DFT results

We ran DFT (LDA) on the neutral selenium vacancy (V$_{\mathrm{Se}}$) (6-fold site) in MgY$_3$Sc$_3$Se$_8$ (space group R$\bar{3}$m, no. 166) (vs. pure elements, 30 atoms/cell) (remark: doubtful: it includes the strain energy of another functional's geometry) and found that its E$_f$ is 4.4 eV.

When the neutral lithium vacancy (V$_{\mathrm{Li}}$) (site 3 of 3) in Li$_2$TaO$_3$ (space group C2/m, no. 12) (vs. pure elements, 36 atoms/cell) is calculated with DFT-r2SCAN, the E$_f$ is 2.0 eV.

When a neutral P-on-Te antisite (site 2 of 2) in La8P3NTe4 (space group R-3m) (32-atom cell, from the pure elements) is calculated with DFT-PBEsol, the E$_f$ is 0.4 eV.

We ran DFT-r2SCAN on the neutral hydrogen vacancy (V$_{\mathrm{H}}$) (site 4 of 5) in Engel's salt (KMgH$_9$C$_2$O$_{10}$) (vs. pure elements, 46 atoms/cell) and found that its E$_f$ is 3.2 eV.

We ran DFT-HSE06 on the neutral indium vacancy (V$_{\mathrm{In}}$) (next to 1 P and 3 Sb) in In$_2$Al$_2$PSb$_3$ (space group Pm, no. 6) (vs. pure elements, 32 atoms/cell) (remark: doubtful: it includes the strain energy of another functional's geometry) and found that its E$_f$ is 2.1 eV.

When the neutral platinum vacancy (V$_{\mathrm{Pt}}$) in SrYPt$_2$Ga$_2$ (space group C2/m, no. 12) (vs. pure elements, 24 atoms/cell) is calculated with DFT-r2SCAN, the E$_f$ is 2.7 eV.

We ran DFT-PBEsol on a neutral tellurium-on-sulfur antisite defect (Te$_{\mathrm{S}}$) in Pb$_4$SSe$_2$Te (space group P$\bar{1}$, no. 2) (vs. pure elements, 32 atoms/cell) and found that its E$_f$ is 0.4 eV.

When a neutral cobalt-on-tin antisite defect (Co$_{\mathrm{Sn}}$) in SnCo$_3$Ge$_2$ (space group P6/mmm, no. 191) (vs. pure elements, 36 atoms/cell) is calculated with DFT-PBEsol, the E$_f$ is 2.4 eV.